Ge4Se3S (P-1), tungsten incorporated on the germanium sublattice, ordered alloy, Wyckoff position 2i with 1 S and 2 Se neighbors at an average distance of 2.53 Å; DD-RSH-CAM; distance from the W atom to its nearest neighbour, S (charge -2) 2.46 Å; displacement of the W atom from the lattice site (charge -2) 0.84 Å